Calculated properties

(110) Pb3 Se3 Sn1 Te1 surface (P4mm), 6.3 Å film by WC -> E_vac − E_VBM 4.03 eV
ordered AlP0.5As0.5 (R3), Zn substitutional on Al (site 3 of 4), 1 in 16 by r2SCAN+rVV10 -> energy of substitution 1.11 eV
(100) Br2 H1 K1 surface (I4/mcm), 3.6 Å film by DFT (r2SCAN) -> E_vac − E_VBM 7.09 eV
Ga4 Mn3 (R-3m), neutral Ga-site vacancy (11-fold site), 28-atom cell by HISS -> D(E) averaged from about 0.4 eV below to about 0.4 eV above E_F 0.271 states/eV per atom, electron spin polarization in an energy window around E_F -13.55 %, total spin moment m_s of the cell 44.22 μ_B, largest single-site spin moment (m_max) 4.018 μ_B